Calculated properties

## Ge3N4 in P31c
HSE06 results
energy of formation: -0.09 eV per atom
measured: Ge3N4 (phase not stated): formation enthalpy = -65.3 kJ/mol (298 K)

## La2IrO6 in #19
r2SCAN results
energy of formation: -2.49 eV per atom